First-principles data

Calculations on LiBaP (P-6m2) with GGA-PBEsol yield a lowest optical phonon at the zone centre (negative if imaginary) of 107.3 cm⁻¹.

Calculations on NiAl$_{2}$ (P$\bar{3}$m1) with r²SCAN yield a lowest optical phonon at the zone centre (negative if imaginary) of 176.6 cm⁻¹.